Task: estimate the r2SCAN meta-GGA result for rubidium aluminate (No. 122).
Answer: formation energy from the elements -2.79 eV per atom

Q: What does r2SCAN+rVV10 give for Mg2BeAs2 (P3m1)?
A: The total magnetic moment per atom is 0.00 μ_B/atom.

Q: What does r2SCAN meta-GGA give for NaCoGeO4 (P2/c)?
A: The formation energy from the elements is -1.74 eV per atom.

Task: estimate the r2SCAN+rVV10 result for YH2Cl (R-3m).
Answer: total magnetic moment per atom 0.00 μ_B/atom

Q: What does DD-r2SCANH with spin-orbit coupling give for Hg3Te2Cl2 (I213)?
A: The offset of the lowest direct gap above the band gap computed with DD-r²SCANH is 0.00 eV.

Task: estimate the r2SCAN meta-GGA result for NaSiAsO5 (P1).
Answer: total magnetic moment per atom 0.00 μ_B/atom

Task: estimate the r2SCAN meta-GGA result for NiSi<sub>3</sub>U<sub>4</sub> (No. 140).
Answer: computed band gap 0.00 eV

Task: estimate the r2SCAN+rVV10 result for Sm2ZrN2S2 (R-3m) (remark: 4f moments left out).
Answer: total magnetic moment per atom 0.00 μ_B/atom

Task: estimate the HSE06 hybrid DFT result for K3Ac2Ta3O12 (R-3).
Answer: formation energy from the elements -2.86 eV per atom

Task: estimate the r2SCAN meta-GGA result for CrLiO<sub>4</sub>Tc (No. 44).
Answer: total magnetic moment per atom 0.00 μ_B/atom

Task: estimate the r2SCAN meta-GGA result for lanthanum iodide (No. 70).
Answer: computed E<sub>g</sub> (direct) 3.37 eV

Task: estimate the r2SCAN meta-GGA result for Sm2V2O3S2 (I4/mmm).
Answer: volume 15.2 Å³ per atom